First-principles data

According to PBEsol on r2SCAN geometries, the model's 5 Al atoms bonded to six O in the amorphous Al2O3 in a stack of Mo(110)/a-Al2O3/Mo(110) (remark: atoms' shifts narrowly missed their lab check; one small model of the interface; the stack has a lower, rebuilt form; the shift's zero is unsure by a few tenths of an eV; the frozen core made Al's shifts 12% off in test molecules) has an avg. initial-state Al 2p BE shift vs. the mean BE in a-Al2O3, 3–5.5 Å from the metal of 0.02 eV, an Al 2p ΔBE (initial state, min) vs. the a-Al2O3 average at 3–5.5 Å from the metal of -0.31 eV and a highest Al 2p binding energy shift without final-state screening, with zero at the mean line in amorphous Al2O3 at a distance of 3 to 5.5 Å from the metal of 0.46 eV.